Computed values

In the lab, FeTe (P63/mmc) shows a = 3.81, c = 5.68 Å (NiAs type). In the lab, FeTe (P4/nmm) shows a density of 6.8 g/cm³.
Task: estimate the DFT-r2SCAN result for FeTe (space group P6₃/mmc, no. 194).
Answer: calculated density 7.627 g/cm^3, mean nearest-neighbour (NN) spacing 2.658 Å, lattice parameter a 4.254 Å, c 5.097 Å and ⟨d_NN⟩ (Fe site, 8-fold coordination) 2.712 Å

Task: estimate the DFT-HSE06 result for InAl2As3 (space group Cm) (Imm2 order).
Answer: calculated density 4.443 g/cm^3 and mean nearest-neighbour (NN) spacing 2.480 Å

Q: What does DFT-PBEsol give for Lu6TaO12 (space group R-3)?
A: The calculated density is 9.825 g/cm^3, the mean nearest-neighbour (NN) spacing is 2.093 Å, the lattice parameter a is 9.579 Å, the c is 9.079 Å and the ⟨d_NN⟩ (Lu site, 7-fold coordination) is 2.276 Å.

Q: What does DFT-r2SCAN give for FeCo₇ (space group Cmmm, no. 65)?
A: The calculated density is 8.894 g/cm^3, the mean nearest-neighbour (NN) spacing is 2.463 Å, the lattice parameter a is 4.970 Å, the length of lattice vector b is 9.960 Å, the c is 3.533 Å and the shortest distance between cobalt and a neighbouring atom is 2.459 Å.

Q: What does DFT-r2SCAN give for CsMg₂Cu₂As₃ (space group Pmmm, no. 47)?
A: The calculated density is 4.728 g/cm^3, the mean nearest-neighbour (NN) spacing is 2.689 Å, the lattice parameter a is 3.927 Å, the length of lattice vector b is 4.360 Å, the c is 10.94 Å and the ⟨d_NN⟩ (Cu site, 8-fold coordination) is 2.756 Å.

Experiment gives K2PdO2 (Immm) a density of 4.44 g/cm³ (X-ray density, X-ray diffraction).
Q: What does DFT-r2SCAN give for K₂PdO₂ (space group Cmc2₁, no. 36)?
A: The calculated density is 4.342 g/cm^3, the mean nearest-neighbour (NN) spacing is 2.287 Å, the lattice parameter a is 3.137 Å, the length of lattice vector b is 11.06 Å, the c is 9.550 Å and the ⟨d_NN⟩ (O site, 2-fold coordination) is 2.062 Å.

Task: estimate the DFT-r2SCAN result for TiTa₂Mo (space group P4/mmm, no. 123).
Answer: calculated density 12.23 g/cm^3 and mean nearest-neighbour (NN) spacing 2.789 Å

Task: estimate the DFT-r2SCAN result for La₂OsFeSi₄ (space group Amm2, no. 38).
Answer: calculated density 7.057 g/cm^3, mean nearest-neighbour (NN) spacing 2.558 Å, lattice parameter a 4.114 Å, length of lattice vector b 4.248 Å, c 17.13 Å and ⟨d_NN⟩ (Os site, 4-fold coordination) 2.346 Å

Q: What does DFT-r2SCAN give for IrPb₂ (space group C2/m, no. 12)?
A: The calculated density is 14.32 g/cm^3, the mean nearest-neighbour (NN) spacing is 2.818 Å, the lattice parameter a is 10.13 Å, the length of lattice vector b is 4.018 Å, the c is 8.100 Å and the β (conventional cell) is 121.4 °.

Q: What does DFT-PBEsol give for CsLaIn₂Cl₆ (space group R3, no. 146)?
A: The calculated density is 3.265 g/cm^3, the mean nearest-neighbour (NN) spacing is 2.891 Å, the lattice parameter a is 7.902 Å, the c is 20.15 Å and the ⟨d_NN⟩ (Cs site, 6-fold coordination) is 3.435 Å.

Q: What does DFT-PBEsol give for IrPt₂Cu₃ (space group Pmmm, no. 47)?
A: The calculated density is 16.20 g/cm^3, the mean nearest-neighbour (NN) spacing is 2.534 Å, the lattice parameter a is 2.687 Å, the length of lattice vector b is 3.740 Å, the c is 7.883 Å and the ⟨d_NN⟩ (Ir site, 12-fold coordination) is 2.699 Å.

Task: estimate the DFT-r2SCAN result for Au₃AsSe₃ (space group R3c, no. 161).
Answer: calculated density 8.819 g/cm^3, mean nearest-neighbour (NN) spacing 2.440 Å, lattice parameter a 11.30 Å, c 9.216 Å and ⟨d_NN⟩ (Au site, 3-fold coordination) 2.757 Å

Q: What does DFT-r2SCAN give for ordered ZnS₀.₂₅Se₀.₇₅ (space group Pmm2, no. 25)?
A: The calculated density is 5.028 g/cm^3, the mean nearest-neighbour (NN) spacing is 2.396 Å, the lattice parameter a is 3.957 Å, the length of lattice vector b is 7.921 Å, the c is 5.590 Å and the ⟨d_NN⟩ (Zn site, 4-fold coordination) is 2.424 Å.

Task: estimate the DFT-r2SCAN result for Ba₂FeF₆ (space group I4/mmm, no. 139).
Answer: calculated density 5.386 g/cm^3, mean nearest-neighbour (NN) spacing 2.271 Å, lattice parameter a 4.215 Å, c 15.43 Å and ⟨d_NN⟩ (Fe site, 6-fold coordination) 2.049 Å

Task: estimate the DFT-PBEsol result for Pd₄Ag₃Sn₂ (space group C2/m, no. 12).
Answer: calculated density 11.10 g/cm^3, mean nearest-neighbour (NN) spacing 2.738 Å, lattice parameter a 8.395 Å, length of lattice vector b 4.193 Å, c 8.516 Å and β (conventional cell) 100.1 °

Q: What does DFT-HSE06 give for SrCaPb₂Te₄ (space group Imma, no. 74) (Imma configuration, 62% heteroatomic pairs)?
A: The calculated density is 6.244 g/cm^3, the mean nearest-neighbour (NN) spacing is 3.255 Å, the lattice parameter a is 9.242 Å, the length of lattice vector b is 13.08 Å and the c is 9.261 Å.

Task: estimate the DFT-PBEsol result for IrNi₅CuPd (space group Immm, no. 71).
Answer: calculated density 11.75 g/cm^3, mean nearest-neighbour (NN) spacing 2.530 Å, lattice parameter a 5.066 Å, length of lattice vector b 5.169 Å, c 7.074 Å and ⟨d_NN⟩ (Pd site, 12-fold coordination) 2.540 Å

Q: What does DFT-PBEsol give for HfIn₂F₈ (space group C2/m, no. 12)?
A: The calculated density is 4.811 g/cm^3, the lattice parameter a is 9.052 Å, the length of lattice vector b is 7.430 Å, the c is 5.749 Å and the ⟨d_NN⟩ (In site, 5-fold coordination) is 2.202 Å.

Q: What does DFT-PBEsol give for Co₂Rh₃Al₃ (space group P4/mmm, no. 123)?
A: The calculated density is 8.388 g/cm^3, the mean nearest-neighbour (NN) spacing is 2.503 Å, the lattice parameter a is 2.888 Å, the c is 12.05 Å and the ⟨d_NN⟩ (Rh site, 14-fold coordination) is 2.715 Å.

Q: What does HSE06+D3 give for C₅H₄As₂O₃Se₂ (space group P-1, no. 2) (2 GPa)?
A: The calculated density is 3.142 g/cm^3, the mean nearest-neighbour (NN) spacing is 1.426 Å and the ⟨d_NN⟩ (As site, 2-fold coordination) is 1.512 Å.

Q: What does DFT-r2SCAN give for Ir₄CuNi₃ (space group P-1, no. 2)?
A: The calculated density is 16.44 g/cm^3, the mean nearest-neighbour (NN) spacing is 2.561 Å, the lattice parameter a is 5.338 Å, the length of lattice vector b is 6.177 Å and the c is 6.182 Å.

Measurements on unstrained MgSe (halite type, Fm-3m) find a density of 4.27 g/cm³.
Task: estimate the DFT-HSE06 result for zinc-blende MgSe (space group F-43m) (+3% biaxial strain in the (001) plane).
Answer: calculated density 3.219 g/cm^3, mean nearest-neighbour (NN) spacing 2.589 Å, shortest bond length from Se to its first coordination sphere 2.589 Å, longest Se bond length in the first coordination shell 2.589 Å and ε_⊥ (normal to the (001) plane) -4.377 %

Q: What does DFT-r2SCAN give for La₂GaAl₂Sn (space group Ama2, no. 40)?
A: The calculated density is 5.598 g/cm^3, the mean nearest-neighbour (NN) spacing is 2.791 Å, the lattice parameter a is 9.015 Å, the length of lattice vector b is 8.896 Å and the c is 15.39 Å.

Task: estimate the HSE06+D3 result for C₈H₈N₂Se₂ (space group C2/c, no. 15) (3 GPa).
Answer: calculated density 2.436 g/cm^3, mean nearest-neighbour (NN) spacing 1.181 Å and d_avg (Se site to first-shell neighbours) 1.850 Å

Task: estimate the DFT-r2SCAN result for Ta2Cr3C2N3 (space group P3m1).
Answer: calculated density 10.34 g/cm^3, mean nearest-neighbour (NN) spacing 2.083 Å, lattice parameter a 2.825 Å, c 13.57 Å and ⟨d_NN⟩ (Cr site, 6-fold coordination) 2.056 Å

Q: What does DFT-r2SCAN give for BaRuPtO₆ (space group P-31m, no. 162)?
A: The calculated density is 6.483 g/cm^3, the mean nearest-neighbour (NN) spacing is 2.029 Å, the lattice parameter a is 5.294 Å and the c is 11.17 Å.

Task: estimate the DFT-r2SCAN result for VSnO₂ (space group R-3m, no. 166).
Answer: calculated density 6.167 g/cm^3, mean nearest-neighbour (NN) spacing 2.110 Å, lattice parameter a 3.071 Å, c 19.94 Å and ⟨d_NN⟩ (Sn site, 2-fold coordination) 2.307 Å

In the lab, LaH3 (cubic, Fm-3m) shows a density of 5.36 g/cm³ (298 K).
Task: estimate the DFT-HSE06 result for LaH3 (space group P63/mmc).
Answer: calculated density 4.832 g/cm^3, mean nearest-neighbour (NN) spacing 2.251 Å, lattice parameter a 3.972 Å, c 7.138 Å and d_avg (H site to first-shell neighbours) 2.518 Å

Q: What does DFT-r2SCAN give for In₂Ga₂PSb₃ (space group P3m1, no. 156)?
A: The calculated density is 5.333 g/cm^3, the mean nearest-neighbour (NN) spacing is 2.652 Å, the lattice parameter a is 4.361 Å, the c is 14.47 Å and the ⟨d_NN⟩ (P site, 4-fold coordination) is 2.585 Å.

In the lab, Hg2GeSe4 (low-temperature tetragonal, I-4) shows a density of 7.241 g/cm³ (150 K, calculated from lattice parameters, X-ray).
Q: What does DFT-HSE06 give for Hg₂GeSe₄ (space group I-42m, no. 121)?
A: The calculated density is 6.458 g/cm^3, the mean nearest-neighbour (NN) spacing is 2.456 Å, the lattice parameter a is 6.131 Å, the c is 10.80 Å and the ⟨d_NN⟩ (Se site, 3-fold coordination) is 2.574 Å.

Q: What does DFT-r2SCAN give for Cu₂ZnPbS₄ (space group I-42m, no. 121)?
A: The calculated density is 5.310 g/cm^3, the mean nearest-neighbour (NN) spacing is 2.340 Å, the lattice parameter a is 5.508 Å, the c is 10.88 Å and the ⟨d_NN⟩ (Pb site, 4-fold coordination) is 2.596 Å.

Task: estimate the DFT-r2SCAN result for Ti₂Ag₃ (space group Cmcm, no. 63).
Answer: calculated density 8.173 g/cm^3, mean nearest-neighbour (NN) spacing 2.830 Å, lattice parameter a 14.27 Å, length of lattice vector b 5.067 Å, c 4.712 Å and shortest distance between silver and a neighbouring atom 2.855 Å